N [C2221, orthorhombic], at 1 gigapascals by optB88-vdW → lowest zone-center optical phonon frequency (negative if imaginary) 59.81 cm⁻¹
TaMo2Mn [Immm, orthorhombic] by r²SCAN → lowest zone-center optical phonon frequency (negative if imaginary) 149.7 cm⁻¹